{"formula": "bare Rh(111)", "case": "O atom (bonded to S, and to Rh of the surface) of intact adsorbed SOCl2, coverage 1.01 per nm²", "xc": "r2SCAN on r2SCAN+rVV10 geometries", "remark": "at best metastable, as a reacted form is lower", "O Bader charge (ground state) [e]": -1.17, "Bader charge of O with the core hole (hole charge included) [e]": -0.77, "change in adsorbate Bader electron population from the ground state to the core-hole state (overestimates electron transfer)": 0.80}
{"formula": "gas-phase ion-pair formation e⁻ + GeMe3Et → GeMe3⁺ + C2H5⁻ + e⁻", "xc": "B2GP-PLYP-D3(BJ)//ωB97X-D3(BJ)", "remark": "not checked against measurements", "thermochemical reaction threshold ΔE(0 K) [eV]": 9.85}
{"formula": "Pca2₁ Hf0.5Zr0.5O2 with an uncompensated oxygen-vacancy concentration of 3.12% of the O sublattice", "case": "(001)-oriented film at +2% biaxial strain, single Hf16Zr16O62 special quasirandom structure", "xc": "r2SCAN+rVV10", "cell volume normalized per cation site [Å^3]": 34.27, "mean polar displacement of the anions from their fluorite sites [Å]": 0.289, "in-plane film stress, averaged over the two in-plane directions (tensile > 0) [GPa]": 8.4}
{"formula": "a-Ga-Zn-O (cation ratio Ga:Zn = 1:1)", "case": "Zn atom (bonded to 4 O; 3.78 Å from the defect) at an O vacancy holding one H (charge -1; as H on metal; the missing O was bonded to 2 Ga and 2 Zn; nearest metals Ga at 1.3 Å, Zn at 1.8 Å, Zn at 2.1 Å, Zn at 3.2 Å and Zn at 3.4 Å)", "xc": "DFT-r2SCAN", "remark": "not checked against measurements; a learned potential made the glass; metals trap two of the electrons, and in HSE06 such forms are almost never as stable as charge +1; without the cell's charged background, about 0.2 eV higher per unit of positive charge; with the core hole its sign may differ", "initial-state Zn 1s core-level binding energy shift relative to the Zn average in the defect-free film [eV]": -0.42, "Zn 1s BE shift (initial state only, same atom, defective minus pristine) [eV]": 0.04}